DFT results

Within HSE06, a neutral copper antisite on the nickel site (site 1 of 3) in Al6Cu2Ni3Co in Amm2 (periodic cell with 24 atoms) is found to have an electronic density of states near the Fermi level (within about 0.4 eV) of 0.225 states/eV per atom and a spin polarisation near the Fermi level of -6.88 %.

Cadmium at the magnesium position in Pt5MgAs in P4/mmm (site fraction 1/4) was studied in rSCAN, where its electronic density of states near the Fermi level (within about 0.4 eV) equals 0.424 states/eV per atom.

Within HSE06, indium at the silver position in B11 AgTi in P4/nmm (site fraction 1/16) is found to have an electronic density of states near the Fermi level (within about 0.4 eV) of 0.358 states/eV per atom.

The neutral lanthanum vacancy in AuIr2La3Mg3 in P31m (periodic cell with 27 atoms) was studied in PBEsol, where its electronic density of states near the Fermi level (within about 0.4 eV) equals 0.570 states/eV per atom.

Within r2SCAN, the neutral yttrium vacancy in Ga4ZnPt3Y2 in P-4m2 (periodic cell with 30 atoms) is found to have an electronic density of states near the Fermi level (within about 0.4 eV) of 0.481 states/eV per atom.

Within r2SCAN, Ge2SbTe3 in P21/m is found to have an electronic density of states near the Fermi level (within about 0.4 eV) of 0.245 states/eV per atom.

Within PBEsol, S substituting for N in In3NAsSb in Imm2 (1 in 5) (remark: doubtful: it relaxed to a cell whose proportions differ from the given one's by over 8%) is found to have an electronic density of states near the Fermi level (within about 0.4 eV) of 0.169 states/eV per atom.

The neutral hafnium vacancy (15-fold site) in CoHf3 in Cmcm (periodic cell with 24 atoms) was studied in HSE12, where its electronic density of states near the Fermi level (within about 0.4 eV) equals 0.683 states/eV per atom.